First-principles data

N_O + H near the interface of amorphous Al<sub>2</sub>O<sub>3</sub> on amorphous In<sub>3</sub>GaZn<sub>2</sub>O<sub>8</sub>, a-In<sub>3</sub>GaZn<sub>2</sub>O<sub>8</sub> side of interface 1, d = 0.1 Å | DFT (r2SCAN) (remark: one site in one model; the glass itself may hold the carrier; the passivant doesn't stay bonded at the defect; includes a wider rearrangement of the stack; its depth differs with its charge; the same calculation in HSE06 missed its lab check) | transition level above valence band of amorphous In3GaZn2O8 (+5/0): 0.86 eV